Computed values

LDA run on half-Heusler CePtBi finished: magnetic moment = 0.3 μ_B/atom
HSE06 run on Sc2IrCo (110) surface in Fm-3m, 6.7 Å thin film (remark: doubtful) finished: magnetic moment = 0.2 μ_B/atom
r²SCAN run on Fe3AlGe, (10-11) slab, about 8 Å thick, orientation given in the ordered crystal's axes, with indium in place of the outermost aluminum finished: magnetic moment = 1.4 μ_B/atom
optB86b-vdW+SOC run on Mg2TiAu3 in P4/mmm, (101) surface, 6.0 Å film finished: magnetic moment = 0.2 μ_B/atom
r²SCAN run on ferropseudobrookite (FeTi2O5), (001)-oriented surface, 5.0 Å thin film finished: magnetic moment = 0.5 μ_B/atom
HSE06 run on FePtNi2 in I-4m2 finished: magnetic moment = 1.4 μ_B/atom
PBEsol run on Ta5Fe (101) surface in P4/mmm, 6.0 Å thin film finished: magnetic moment = 0.0 μ_B/atom
HISS run on Sr2CeIrO6 (010) surface in P21/c, 11.7 Å thin film finished: magnetic moment = 0.1 μ_B/atom
HSE06 run on CoAl5 (10-10) surface in P-3m1, 12.1 Å thin film finished: magnetic moment = 0.2 μ_B/atom
BEEF-vdW run on BaRhBiO6 (11-20) surface in P312, 10.8 Å thin film finished: magnetic moment = 0.1 μ_B/atom
HSE06+D3(BJ) run on VSn2TaTe2Se6 in Pm finished: magnetic moment = 0.2 μ_B/atom
r²SCAN run on H2CoO2 in P-3m1 finished: magnetic moment = 0.6 μ_B/atom
rVV10 run on Co3NiO8 in R-3m finished: magnetic moment = 0.2 μ_B/atom
MS1 run on RbMgMnCl6 (100) surface in C2, 13.0 Å thin film finished: magnetic moment = 0.4 μ_B/atom
BEEF-vdW run on LiMnIrO6 in P312 (remark: doubtful) finished: magnetic moment = 0.1 μ_B/atom
PBEsol run on Ir3Co (100) surface in I4/mmm, 3.7 Å thin film finished: magnetic moment = 0.6 μ_B/atom